Calculated properties

At the r2SCAN meta-GGA level, K3YU2O9 (space group P-3m1) shows a mean Bader basin volume V<sub>Bader</sub> of K of 18.4 Å3, a mean Bader basin volume V<sub>Bader</sub> of Y of 12.5 Å3, a mean Bader basin volume V<sub>Bader</sub> of U of 14.2 Å3 and a mean Bader basin volume V<sub>Bader</sub> of O of 15.6 Å3.
According to r2SCAN+rVV10, C<sub>6</sub>H<sub>11</sub>NO<sub>2</sub> (space group P2<sub>1</sub>/c) has a mean Bader basin volume V<sub>Bader</sub> of C of 7.5 Å3, a mean Bader basin volume V<sub>Bader</sub> of H of 5.5 Å3, a mean Bader basin volume V<sub>Bader</sub> of O of 16.9 Å3 and a mean Bader basin volume V<sub>Bader</sub> of N of 13.1 Å3.
According to r2SCAN meta-GGA, PbCl2-type ThO<sub>2</sub> has a mean Bader basin volume V<sub>Bader</sub> of Th of 16.8 Å3 and a mean Bader basin volume V<sub>Bader</sub> of O of 12.2 Å3.
At the r2SCAN meta-GGA level, ZrPtAuZn (space group F-43m) shows a mean Bader basin volume V<sub>Bader</sub> of Zr of 12.6 Å3, a mean Bader basin volume V<sub>Bader</sub> of Pt of 22.4 Å3, a mean Bader basin volume V<sub>Bader</sub> of Au of 21.3 Å3 and a mean Bader basin volume V<sub>Bader</sub> of Zn of 12.5 Å3.
At the r2SCAN+rVV10 level, C<sub>7</sub>H<sub>4</sub>EuO<sub>5</sub>P (space group Pna2<sub>1</sub>) shows a mean Bader basin volume V<sub>Bader</sub> of Eu of 15.3 Å3, a mean Bader basin volume V<sub>Bader</sub> of H of 5.5 Å3, a mean Bader basin volume V<sub>Bader</sub> of C of 10.3 Å3, a mean Bader basin volume V<sub>Bader</sub> of P of 3.4 Å3 and a mean Bader basin volume V<sub>Bader</sub> of O of 17.2 Å3.
According to r2SCAN meta-GGA, Hf<sub>2</sub>NbTe (space group P4/mmm) has a mean Bader basin volume V<sub>Bader</sub> of Hf of 17.5 Å3, a mean Bader basin volume V<sub>Bader</sub> of Nb of 21.1 Å3 and a mean Bader basin volume V<sub>Bader</sub> of Te of 27.2 Å3.
According to r2SCAN meta-GGA, YW<sub>2</sub>Fe<sub>10</sub> (space group Immm) has a mean Bader basin volume V<sub>Bader</sub> of Y of 14.2 Å3, a mean Bader basin volume V<sub>Bader</sub> of W of 16.8 Å3 and a mean Bader basin volume V<sub>Bader</sub> of Fe of 13.0 Å3.
At the r2SCAN+U level, Cs<sub>2</sub>RbNpBr<sub>6</sub> (space group P2<sub>1</sub>/c) shows a mean Bader basin volume V<sub>Bader</sub> of Cs of 42.1 Å3, a mean Bader basin volume V<sub>Bader</sub> of Rb of 29.2 Å3, a mean Bader basin volume V<sub>Bader</sub> of Np of 22.1 Å3 and a mean Bader basin volume V<sub>Bader</sub> of Br of 46.5 Å3.
According to r2SCAN meta-GGA, CuBe<sub>2</sub>GaSe<sub>4</sub> (space group I-42m) has a mean Bader basin volume V<sub>Bader</sub> of Cu of 14.8 Å3, a mean Bader basin volume V<sub>Bader</sub> of Be of 2.5 Å3, a mean Bader basin volume V<sub>Bader</sub> of Ga of 14.1 Å3 and a mean Bader basin volume V<sub>Bader</sub> of Se of 30.4 Å3.
According to r2SCAN meta-GGA, ZrRuIr<sub>2</sub> (space group P4/mmm) has a mean Bader basin volume V<sub>Bader</sub> of Zr of 11.1 Å3, a mean Bader basin volume V<sub>Bader</sub> of Ru of 15.1 Å3 and a mean Bader basin volume V<sub>Bader</sub> of Ir of 17.7 Å3.
At the r2SCAN+U+rVV10 level, Rb<sub>2</sub>NiAuBr<sub>6</sub> (space group I4/mmm) shows a mean Bader basin volume V<sub>Bader</sub> of Rb of 29.1 Å3, a mean Bader basin volume V<sub>Bader</sub> of Ni of 11.4 Å3, a mean Bader basin volume V<sub>Bader</sub> of Au of 20.4 Å3 and a mean Bader basin volume V<sub>Bader</sub> of Br of 34.2 Å3.
At the r2SCAN meta-GGA level, MnCuZn<sub>2</sub> (space group Fm-3m) shows a mean Bader basin volume V<sub>Bader</sub> of Mn of 12.3 Å3, a mean Bader basin volume V<sub>Bader</sub> of Cu of 13.5 Å3 and a mean Bader basin volume V<sub>Bader</sub> of Zn of 13.6 Å3.
According to r2SCAN meta-GGA, Ca<sub>2</sub>Ag<sub>4</sub>Ga<sub>3</sub>Sn (space group P-4m2) has a mean Bader basin volume V<sub>Bader</sub> of Ca of 15.3 Å3, a mean Bader basin volume V<sub>Bader</sub> of Ag of 24.3 Å3, a mean Bader basin volume V<sub>Bader</sub> of Ga of 20.4 Å3 and a mean Bader basin volume V<sub>Bader</sub> of Sn of 26.2 Å3.
According to r2SCAN meta-GGA, Cs(NH<sub>3</sub>)NH<sub>2</sub> (space group Pnma) has a mean Bader basin volume V<sub>Bader</sub> of Cs of 35.7 Å3, a mean Bader basin volume V<sub>Bader</sub> of N of 19.0 Å3 and a mean Bader basin volume V<sub>Bader</sub> of H of 4.2 Å3.
According to r2SCAN+rVV10, CsZnSnBr<sub>5</sub> (space group C2/c) has a mean Bader basin volume V<sub>Bader</sub> of Cs of 39.7 Å3, a mean Bader basin volume V<sub>Bader</sub> of Zn of 14.0 Å3, a mean Bader basin volume V<sub>Bader</sub> of Sn of 24.0 Å3 and a mean Bader basin volume V<sub>Bader</sub> of Br of 41.5 Å3.
According to r2SCAN+rVV10, CrGeSe<sub>4</sub> (space group C2/m) has a mean Bader basin volume V<sub>Bader</sub> of Cr of 10.2 Å3, a mean Bader basin volume V<sub>Bader</sub> of Ge of 13.0 Å3 and a mean Bader basin volume V<sub>Bader</sub> of Se of 26.8 Å3.